Calculated properties

Compound & Symmetry & System & Method & Remark & Result \\
\hline
Zn4InAs3 & R-3m & electrons & HSE06 + spin-orbit coupling & - & thermopower at 900 K for a doping level of 1e+18 cm⁻³ -18 μV K⁻¹; thermopower at 900 K for a doping level of 1e+19 cm⁻³ -18 μV K⁻¹; thermopower at 900 K for a doping level of 1e+20 cm⁻³ -20 μV K⁻¹; thermopower at 900 K for a doping level of 1e+21 cm⁻³ -33 μV K⁻¹ \\
LuY7O12 & I2_12_12_1 & n-type conduction & r²SCAN + spin-orbit coupling & - & thermopower at 900 K for a doping level of 1e+18 cm⁻³ -563 μV K⁻¹; thermopower at 900 K for a doping level of 1e+19 cm⁻³ -366 μV K⁻¹; thermopower at 900 K for a doping level of 1e+20 cm⁻³ -181 μV K⁻¹; thermopower at 900 K for a doping level of 1e+21 cm⁻³ -50 μV K⁻¹ \\
Cu2CdSnTe2S2 & Fmm2 & hole-type charge carriers & r²SCAN + spin-orbit coupling & The undoped crystal's own electrons and holes change the coefficient by 10 μV/K or more up to 10¹⁹ per cm³ at 300 K, up to 10²⁰ at 600 K and up to 10²⁰ at 900 K, and the second set's often at heavier doping and lower temperature too. Those values, of which some even have their sign reversed, hang on the gap, and on giving electrons and holes the same relaxation time. r2SCAN usually makes a gap too narrow. HSE06 gives these bands a gap of 0.53 eV & thermopower at 900 K for a doping level of 1e+18 cm⁻³ -45 μV K⁻¹; thermopower at 900 K for a doping level of 1e+19 cm⁻³ -21 μV K⁻¹; thermopower at 900 K for a doping level of 1e+20 cm⁻³ 163 μV K⁻¹; thermopower at 900 K for a doping level of 1e+21 cm⁻³ 138 μV K⁻¹ \\
Si2SeS3 & Cm & n-type conduction & HSE06 + spin-orbit coupling & - & thermopower at 900 K for a doping level of 1e+18 cm⁻³ -668 μV K⁻¹; thermopower at 900 K for a doping level of 1e+19 cm⁻³ -470 μV K⁻¹; thermopower at 900 K for a doping level of 1e+20 cm⁻³ -275 μV K⁻¹; thermopower at 900 K for a doping level of 1e+21 cm⁻³ -107 μV K⁻¹ \\
La2O2(CO3) & C2/c & holes & HSE06 + spin-orbit coupling & - & thermopower at 900 K for a doping level of 1e+18 cm⁻³ 759 μV K⁻¹; thermopower at 900 K for a doping level of 1e+19 cm⁻³ 560 μV K⁻¹; thermopower at 900 K for a doping level of 1e+20 cm⁻³ 362 μV K⁻¹; thermopower at 900 K for a doping level of 1e+21 cm⁻³ 162 μV K⁻¹ \\
Sc2Pt3Si2 & Pbam & holes & HSE06 + spin-orbit coupling & - & thermopower at 900 K for a doping level of 1e+18 cm⁻³ 21 μV K⁻¹; thermopower at 900 K for a doping level of 1e+19 cm⁻³ 21 μV K⁻¹; thermopower at 900 K for a doping level of 1e+20 cm⁻³ 23 μV K⁻¹; thermopower at 900 K for a doping level of 1e+21 cm⁻³ 25 μV K⁻¹ \\
KCuZrSe3 & Cmcm & holes & HSE06 + spin-orbit coupling & - & thermopower at 900 K for a doping level of 1e+18 cm⁻³ 465 μV K⁻¹; thermopower at 900 K for a doping level of 1e+19 cm⁻³ 393 μV K⁻¹; thermopower at 900 K for a doping level of 1e+20 cm⁻³ 204 μV K⁻¹; thermopower at 900 K for a doping level of 1e+21 cm⁻³ 74 μV K⁻¹ \\
cryolite-type Na3AlH6 & - & hole-type charge carriers & HSE06 + spin-orbit coupling & - & thermopower at 900 K for a doping level of 1e+18 cm⁻³ 733 μV K⁻¹; thermopower at 900 K for a doping level of 1e+19 cm⁻³ 535 μV K⁻¹; thermopower at 900 K for a doping level of 1e+20 cm⁻³ 338 μV K⁻¹; thermopower at 900 K for a doping level of 1e+21 cm⁻³ 154 μV K⁻¹ \\
ErVO4 & I4_1/amd & n-type conduction & r²SCAN + spin-orbit coupling & - & thermopower at 900 K for a doping level of 1e+18 cm⁻³ -663 μV K⁻¹; thermopower at 900 K for a doping level of 1e+19 cm⁻³ -465 μV K⁻¹; thermopower at 900 K for a doping level of 1e+20 cm⁻³ -271 μV K⁻¹; thermopower at 900 K for a doping level of 1e+21 cm⁻³ -105 μV K⁻¹ \\
MgHg2CdS4 & I-42m & n-type conduction & r²SCAN + spin-orbit coupling & - & thermopower at 900 K for a doping level of 1e+18 cm⁻³ -401 μV K⁻¹; thermopower at 900 K for a doping level of 1e+19 cm⁻³ -214 μV K⁻¹; thermopower at 900 K for a doping level of 1e+20 cm⁻³ -78 μV K⁻¹ \\
AgSeF5 & Cc & n-type conduction & r²SCAN + spin-orbit coupling & - & thermopower at 900 K for a doping level of 1e+18 cm⁻³ -741 μV K⁻¹; thermopower at 900 K for a doping level of 1e+19 cm⁻³ -543 μV K⁻¹; thermopower at 900 K for a doping level of 1e+20 cm⁻³ -346 μV K⁻¹; thermopower at 900 K for a doping level of 1e+21 cm⁻³ -158 μV K⁻¹ \\
hexagonal LaCl3 & - & n-type conduction & r²SCAN + spin-orbit coupling & The electrons are so heavy that they may hop rather than move in bands, which the calculation assumes & thermopower at 900 K for a doping level of 1e+18 cm⁻³ -940 μV K⁻¹; thermopower at 900 K for a doping level of 1e+19 cm⁻³ -742 μV K⁻¹; thermopower at 900 K for a doping level of 1e+20 cm⁻³ -543 μV K⁻¹; thermopower at 900 K for a doping level of 1e+21 cm⁻³ -344 μV K⁻¹ \\
LiNbO3-type MgTiO3 & R3c & n-type conduction & HSE06 + spin-orbit coupling & - & thermopower at 900 K for a doping level of 1e+18 cm⁻³ -874 μV K⁻¹; thermopower at 900 K for a doping level of 1e+19 cm⁻³ -676 μV K⁻¹; thermopower at 900 K for a doping level of 1e+20 cm⁻³ -477 μV K⁻¹; thermopower at 900 K for a doping level of 1e+21 cm⁻³ -279 μV K⁻¹ \\
RhAsS & Pca2_1 & n-type conduction & HSE06 + spin-orbit coupling & - & thermopower at 900 K for a doping level of 1e+18 cm⁻³ -776 μV K⁻¹; thermopower at 900 K for a doping level of 1e+19 cm⁻³ -578 μV K⁻¹; thermopower at 900 K for a doping level of 1e+20 cm⁻³ -383 μV K⁻¹; thermopower at 900 K for a doping level of 1e+21 cm⁻³ -207 μV K⁻¹ \\
SrSnV2O8 & C2/c & electrons & HSE06 + spin-orbit coupling & - & thermopower at 900 K for a doping level of 1e+18 cm⁻³ -791 μV K⁻¹; thermopower at 900 K for a doping level of 1e+19 cm⁻³ -592 μV K⁻¹; thermopower at 900 K for a doping level of 1e+20 cm⁻³ -394 μV K⁻¹; thermopower at 900 K for a doping level of 1e+21 cm⁻³ -192 μV K⁻¹ \\
Hf2ZrN4 & Cmcm & holes & HSE06 + spin-orbit coupling & - & thermopower at 900 K for a doping level of 1e+18 cm⁻³ 63 μV K⁻¹; thermopower at 900 K for a doping level of 1e+19 cm⁻³ 444 μV K⁻¹; thermopower at 900 K for a doping level of 1e+20 cm⁻³ 286 μV K⁻¹; thermopower at 900 K for a doping level of 1e+21 cm⁻³ 117 μV K⁻¹ \\
Ba(AsF6)F & P-1 & hole-type charge carriers & HSE06 + spin-orbit coupling & - & thermopower at 900 K for a doping level of 1e+18 cm⁻³ 755 μV K⁻¹; thermopower at 900 K for a doping level of 1e+19 cm⁻³ 556 μV K⁻¹; thermopower at 900 K for a doping level of 1e+20 cm⁻³ 357 μV K⁻¹; thermopower at 900 K for a doping level of 1e+21 cm⁻³ 153 μV K⁻¹ \\
K2P3 & Fmmm & hole-type charge carriers & HSE06 + spin-orbit coupling & - & thermopower at 900 K for a doping level of 1e+18 cm⁻³ 620 μV K⁻¹; thermopower at 900 K for a doping level of 1e+19 cm⁻³ 425 μV K⁻¹; thermopower at 900 K for a doping level of 1e+20 cm⁻³ 234 μV K⁻¹; thermopower at 900 K for a doping level of 1e+21 cm⁻³ 76 μV K⁻¹ \\
CaB12H12 & C2/c & hole-type charge carriers & r²SCAN + spin-orbit coupling & The holes are so heavy that they may hop rather than move in bands, which the calculation assumes & thermopower at 900 K for a doping level of 1e+18 cm⁻³ 867 μV K⁻¹; thermopower at 900 K for a doping level of 1e+19 cm⁻³ 669 μV K⁻¹; thermopower at 900 K for a doping level of 1e+20 cm⁻³ 470 μV K⁻¹; thermopower at 900 K for a doping level of 1e+21 cm⁻³ 274 μV K⁻¹ \\
MgZn2S3 & Cmc2_1 & hole-type charge carriers & HSE06 + spin-orbit coupling & - & thermopower at 900 K for a doping level of 1e+18 cm⁻³ 753 μV K⁻¹; thermopower at 900 K for a doping level of 1e+19 cm⁻³ 554 μV K⁻¹; thermopower at 900 K for a doping level of 1e+20 cm⁻³ 358 μV K⁻¹; thermopower at 900 K for a doping level of 1e+21 cm⁻³ 172 μV K⁻¹ \\
Sr3WO6 & P2_1/c & hole-type charge carriers & HSE06 + spin-orbit coupling & The holes are so heavy that they may hop rather than move in bands, which the calculation assumes & thermopower at 900 K for a doping level of 1e+18 cm⁻³ 842 μV K⁻¹; thermopower at 900 K for a doping level of 1e+19 cm⁻³ 644 μV K⁻¹; thermopower at 900 K for a doping level of 1e+20 cm⁻³ 446 μV K⁻¹; thermopower at 900 K for a doping level of 1e+21 cm⁻³ 246 μV K⁻¹ \\
SmCuP2 & I4/mmm & holes & r²SCAN + spin-orbit coupling & The undoped crystal's own electrons and holes change the coefficient by 10 μV/K or more up to 10²¹ per cm³ at 300 K, up to 10²¹ at 600 K and up to 10²¹ at 900 K, and the second set's often at heavier doping and lower temperature too. Those values, of which some even have their sign reversed, hang on the overlap, and on giving electrons and holes the same relaxation time. r2SCAN can close a real gap. In the DFT code and without spin-orbit coupling, HSE06 gives these bands no gap & thermopower at 900 K for a doping level of 1e+18 cm⁻³ -9 μV K⁻¹; thermopower at 900 K for a doping level of 1e+19 cm⁻³ -9 μV K⁻¹; thermopower at 900 K for a doping level of 1e+20 cm⁻³ -10 μV K⁻¹; thermopower at 900 K for a doping level of 1e+21 cm⁻³ -20 μV K⁻¹ \\
3R-MoS2 & - & hole-type charge carriers & HSE06 + spin-orbit coupling & - & thermopower at 900 K for a doping level of 1e+18 cm⁻³ 590 μV K⁻¹; thermopower at 900 K for a doping level of 1e+19 cm⁻³ 394 μV K⁻¹; thermopower at 900 K for a doping level of 1e+20 cm⁻³ 205 μV K⁻¹; thermopower at 900 K for a doping level of 1e+21 cm⁻³ 78 μV K⁻¹ \\
cubic CaTiO3 & - & n-type conduction & r²SCAN + spin-orbit coupling & - & thermopower at 900 K for a doping level of 1e+18 cm⁻³ -750 μV K⁻¹; thermopower at 900 K for a doping level of 1e+19 cm⁻³ -552 μV K⁻¹; thermopower at 900 K for a doping level of 1e+20 cm⁻³ -355 μV K⁻¹; thermopower at 900 K for a doping level of 1e+21 cm⁻³ -169 μV K⁻¹ \\